Calculated properties

At the r2SCAN+rVV10 level, Lu2CI2 (space group P-3m1) shows a shear elastic modulus of 26.0 GPa, a modulus of elasticity of 64.6 GPa, a transverse contraction ratio of 0.24, a crystal density of 8.11 g/cc, a B of 35.4 GPa and an elastic anisotropy (universal index) of 4.0.